First-principles data

At the HSE06 level, AuInS [P21/c] shows a theoretical least direct gap of 1.51 eV, a theoretical band gap with spin-orbit coupling of 1.37 eV and a theoretical least direct gap with spin-orbit coupling of 1.55 eV. At the r2SCAN+rVV10 level, monoclinic AuO [P2₁/c] shows a theoretical least direct gap of 0.63 eV and a theoretical band gap with spin-orbit coupling of 0.62 eV. According to HSE06, triclinic Li₃FeV(PO₄)₂F₂ [P1̄] has a theoretical least direct gap of 2.01 eV. According to HSE06, monoclinic Sr₂CaUS₆ [P2₁/c] has a theoretical least direct gap of 2.36 eV, a theoretical band gap with spin-orbit coupling of 2.11 eV and a theoretical least direct gap with spin-orbit coupling of 2.11 eV. At the HSE06 level, orthorhombic TlBaPb₂Cl₈ [Pmmm] shows a theoretical least direct gap of 0.90 eV and a theoretical band gap with spin-orbit coupling of 0.82 eV. At the HSE06 level, monoclinic Sr₄Cu₂O₇ [P2₁/c] shows a theoretical least direct gap of 2.32 eV and a theoretical band gap with spin-orbit coupling of 2.16 eV. According to HSE06, orthorhombic KLiPaSe₃ [Cmcm] has a theoretical least direct gap of 2.38 eV. At the HSE06 level, monoclinic EuTi(PO₄)₂ [C2] shows a theoretical least direct gap of 0.19 eV.